First-principles data

When monoclinic RuGa2O6 (P21/c) is calculated with r²SCAN (remark: the magnetic order is undecided), the largest atomic moment is 0.94 μB and the magnetisation is 0.00 T.